formula	symmetry	functional	remark	result
monoclinic TlNp₂Br₆	C2/m, No. 12	HSE	-	calculated smallest direct gap 1.12 eV
Na2HgSe2	I4/mmm	HSE	-	calculated smallest direct gap 2.36 eV; calculated energy gap including spin-orbit interaction 1.85 eV; calculated minimum direct band gap with spin-orbit coupling 2.24 eV
monoclinic CsRb₂ZrCl₈	P2/m, No. 10	r2SCAN+rVV10	-	calculated smallest direct gap 0.84 eV
monoclinic C₁₁H₈AuCl₂N	Cc, No. 9	HSE	-	calculated smallest direct gap 3.44 eV; calculated energy gap including spin-orbit interaction 3.45 eV; calculated minimum direct band gap with spin-orbit coupling 3.47 eV
monoclinic KCl₂	C2/m, No. 12	r2SCAN+rVV10	-	calculated smallest direct gap 2.91 eV
monoclinic Rb₂Co₂PdS₄	C2/m, No. 12	r²SCAN	-	calculated smallest direct gap 0.88 eV
hexagonal K₃ScGe₂O₇	P6₃/mmc, No. 194	HSE	-	calculated smallest direct gap 4.88 eV; calculated energy gap including spin-orbit interaction 4.88 eV
orthorhombic perovskite NaZnF₃	-	HSE	-	calculated smallest direct gap 6.39 eV; calculated energy gap including spin-orbit interaction 6.38 eV
MoP2O8	P21212	r2SCAN+rVV10	-	calculated smallest direct gap 4.02 eV
Cs2S2	P41212	HSE	-	calculated smallest direct gap 3.21 eV; calculated energy gap including spin-orbit interaction 3.15 eV
Sr6N3H2Cl	P-3m1	HSE	-	calculated smallest direct gap 2.81 eV; calculated energy gap including spin-orbit interaction 2.80 eV
orthorhombic C₃H₂F₃N	P2₁2₁2₁, No. 19	HSE	-	calculated smallest direct gap 8.06 eV; calculated energy gap including spin-orbit interaction 8.06 eV
triclinic FeMo₃S₄	P1̄, No. 2	HSE	-	calculated smallest direct gap 1.30 eV
CaLaBiFeO6	Pc	HSE	-	calculated smallest direct gap 1.29 eV
hexagonal Ba₃AsP₂	P6̄2m, No. 189	HSE	-	calculated smallest direct gap 1.28 eV; calculated energy gap including spin-orbit interaction 1.23 eV
alpha-VO(HPO₄)·2H₂O	-	HSE	-	calculated smallest direct gap 3.55 eV
orthorhombic FeSe₄O₁₀	Pnc2, No. 30	HSE	-	calculated smallest direct gap 0.54 eV
hexagonal K₃TbSi₂O₇	P6₃/mcm, No. 193	HSE	4f levels left out	calculated smallest direct gap 5.30 eV
monoclinic Zn₂MnPd₂O₈	C2/m, No. 12	HSE	-	calculated smallest direct gap 2.80 eV
monoclinic EuSnF₇	P2₁/c, No. 14	HSE	-	calculated smallest direct gap 5.10 eV
monoclinic Ce₂UTaN₆	P2₁/c, No. 14	HSE	-	calculated smallest direct gap 0.93 eV
monoclinic ZnBeSe₂	Cm, No. 8	HSE	-	calculated smallest direct gap 3.51 eV; calculated energy gap including spin-orbit interaction 3.41 eV
orthorhombic K₂CuMgCl₅	Cmc2₁, No. 36	HSE	-	calculated smallest direct gap 3.93 eV; calculated energy gap including spin-orbit interaction 3.89 eV
LiAlO2	I41/amd	HSE	-	calculated smallest direct gap 8.32 eV; calculated energy gap including spin-orbit interaction 8.10 eV
orthorhombic SrNiPu₂N₄	Cmcm, No. 63	HSE	-	calculated smallest direct gap 0.68 eV
C6H16N2O6	P21	HSE	-	calculated smallest direct gap 5.52 eV; calculated energy gap including spin-orbit interaction 5.48 eV
orthorhombic Sr₄CoTaO₈	Cmmm, No. 65	GW (G₀W₀@r2SCAN)	-	calculated smallest direct gap 3.05 eV; quasiparticle weight at the valence band maximum 0.70; renormalisation factor Z at the conduction-band minimum 0.71; calculated energy gap including spin-orbit interaction 3.03 eV; calculated minimum direct band gap with spin-orbit coupling 3.03 eV
monoclinic LuMnF₅	C2/c, No. 15	HSE	-	calculated smallest direct gap 5.41 eV
TlTaSBr4	C2	HSE	-	calculated smallest direct gap 2.95 eV; calculated energy gap including spin-orbit interaction 2.79 eV; calculated minimum direct band gap with spin-orbit coupling 2.88 eV
triclinic HgNpCl₅	P1̄, No. 2	HSE	-	calculated smallest direct gap 2.75 eV
monoclinic Ba₂YUS₆	P2₁/c, No. 14	r2SCAN+rVV10	-	calculated smallest direct gap 1.40 eV; calculated energy gap including spin-orbit interaction 1.19 eV
CsKMoBr6	P312	HSE	-	calculated smallest direct gap 1.55 eV